Simulation summary

tetragonal MgSc₂Ir (P4/mmm) / GGA-PBEsol / N(E) within ~0.2 eV of E_F: 0.616 states/eV per atom / average Fermi velocity: 3.910 10⁵ m/s
hexagonal SrPdCu₄ (P6̄m2), -1.5% (0001) biaxial strain / HSE / N(E) within ~0.2 eV of E_F: 0.229 states/eV per atom
orthorhombic LuCo₂In (Pmma) / EV93 / N(E) within ~0.2 eV of E_F: 1.008 states/eV per atom / DOS spin polarization near E_F: -58.91 % / maximum spin magnetic moment on a single atom: 1.646 μ_B
eta-AuSn₄ (Ccce), relaxed from Ccce / HSE / N(E) within ~0.2 eV of E_F: 0.356 states/eV per atom
Co3CuAl4 (P3m1) / r2SCAN+rVV10 / N(E) within ~0.2 eV of E_F: 0.414 states/eV per atom / DOS spin polarization near E_F: -27.07 % / maximum spin magnetic moment on a single atom: 1.837 μ_B
MnRh5Cu2 (I4/mmm), +1.6% biaxial strain in the (100) plane / HSEsol / N(E) within ~0.2 eV of E_F: 0.667 states/eV per atom / DOS spin polarization near E_F: 29.50 % / maximum spin magnetic moment on a single atom: 4.201 μ_B
tetragonal ZrIrGa₅ (P4/mmm) / GGA-PBEsol / N(E) within ~0.2 eV of E_F: 0.375 states/eV per atom
orthorhombic Hf₄CoGa₃ (Pmm2) / BEEF-vdW / N(E) within ~0.2 eV of E_F: 0.631 states/eV per atom
tetragonal UPd₂Ge₂ (I4/mmm) / HSE (remark: not the ground state) / N(E) within ~0.2 eV of E_F: 0.532 states/eV per atom / DOS spin polarization near E_F: 9.79 % / maximum spin magnetic moment on a single atom: 2.699 μ_B [experimental value: ordered moment = 2 μB (ThCr2Si2 type, for U)]
Gd3S2F4 (I4/mmm), -1.5% uniaxial strain along [001] / r²SCAN (remark: doubtful: the average over energy may be far from the value at the Fermi level itself, and can even change the other way) / N(E) within ~0.2 eV of E_F: 1.217 states/eV per atom
rhombohedral BeCu₄S₅ (R3m) / GGA-PBEsol / N(E) within ~0.2 eV of E_F: 0.625 states/eV per atom
monoclinic Ag₃Cl₅ (C2/m), ε = +3% along [010], all other strain components zero / vdW-DF2 / N(E) within ~0.2 eV of E_F: 0.378 states/eV per atom / strain energy: 0.708 meV per atom / applied uniaxial stress (σ > 0 for tension): 0.670 GPa
trigonal Cr₄Cd₂CAs (P3̄m1) / LDA (remark: not the ground state; doubtful) / N(E) within ~0.2 eV of E_F: 1.009 states/eV per atom
tetragonal Rh₄Ru₅ (I4/mmm), at the lattice parameters of Rh₄Ni₅ / r²SCAN / N(E) within ~0.2 eV of E_F: 0.816 states/eV per atom
tetragonal Ba₂ScBiN₆ (P4/mmm), [110] axis strained uniaxially by +0.8% / r2SCAN+SOC / N(E) within ~0.2 eV of E_F: 1.053 states/eV per atom / strain energy: 0.140 meV per atom / applied uniaxial stress (σ > 0 for tension): 0.412 GPa
hexagonal Ge₂Si (P6₃/mmc), at the lattice parameters of Ni₂Si / GGA-PBEsol / N(E) within ~0.2 eV of E_F: 0.371 states/eV per atom
orthorhombic CaIrSn₂ (Cmcm) / HSE / N(E) within ~0.2 eV of E_F: 0.289 states/eV per atom
L21 Co₂MnGa / r²SCAN (remark: doubtful) / N(E) within ~0.2 eV of E_F: 0.690 states/eV per atom / DOS spin polarization near E_F: 12.96 %
ScPtCuSn (F-43m), on the lattice of ScPtCuGa / GGA-PBEsol / N(E) within ~0.2 eV of E_F: 0.316 states/eV per atom / average Fermi velocity: 4.982 10⁵ m/s
trigonal MgPd₃Cu₂ (P3̄m1), (101̄0) in-plane biaxial strain of +4.5%, no out-of-plane cell relaxation / LDA / N(E) within ~0.2 eV of E_F: 0.222 states/eV per atom / strain energy: 55.99 meV per atom / mean biaxial stress (tension positive): 13.52 GPa
cubic MgIrLi₂ (F4̄3m) / r²SCAN / N(E) within ~0.2 eV of E_F: 0.315 states/eV per atom / shear modulus (VRH average): 26.01 GPa / isotropic Young's modulus in the Voigt–Reuss–Hill (VRH) scheme: 69.22 GPa / ΔE relative to I4/mmm: -45.54 meV per atom / Poisson's ratio (Hill): 0.331
tetragonal CoMgGe (P4/nmm), at the lattice parameters of CoGaGe / r²SCAN / N(E) within ~0.2 eV of E_F: 0.397 states/eV per atom / DOS spin polarization near E_F: 37.00 % / maximum spin magnetic moment on a single atom: 0.568 μ_B
cubic WCo₄Cu (F4̄3m) / TM / N(E) within ~0.2 eV of E_F: 0.979 states/eV per atom
Sn2Cd3S2Se3 (R3m), on the lattice of Sn2Ge3S2Se3 / r²SCAN / N(E) within ~0.2 eV of E_F: 0.060 states/eV per atom
cubic RhRu₇ (Fm3̄m) / LDA / N(E) within ~0.2 eV of E_F: 0.971 states/eV per atom
rhombohedral Li₄Zn₃ (R3̄m), initial symmetry R3̄m / rMS-RPBEl / N(E) within ~0.2 eV of E_F: 0.290 states/eV per atom
rhombohedral Sc₄IrNi₂Zn (R3̄m), [11̄00] axis strained uniaxially by -1.5% / BEEF-vdW / N(E) within ~0.2 eV of E_F: 0.644 states/eV per atom
W2Ru3Ni (Cm), +2.4% biaxial strain in the (100) plane, other dimensions held / optPBE-vdW / N(E) within ~0.2 eV of E_F: 1.166 states/eV per atom / strain energy: 27.79 meV per atom / mean biaxial stress (tension positive): 12.39 GPa
tetragonal CrPt₄RhP (P4/mmm) / r²SCAN / N(E) within ~0.2 eV of E_F: 1.002 states/eV per atom / DOS spin polarization near E_F: 61.54 % / maximum spin magnetic moment on a single atom: 3.181 μ_B
AlBi2Se4 (R-3m), on the lattice of InBi2Se4 / HSE / N(E) within ~0.2 eV of E_F: 0.444 states/eV per atom
tetragonal Ce₂IrRh₅B₂ (I4/mmm) / optPBE-vdW / N(E) within ~0.2 eV of E_F: 1.619 states/eV per atom / DOS spin polarization near E_F: 53.61 % / maximum spin magnetic moment on a single atom: 0.208 μ_B
hexagonal Sc₃FeGa₃Ge₂ (P6̄2m) / GGA-PBEsol / N(E) within ~0.2 eV of E_F: 0.366 states/eV per atom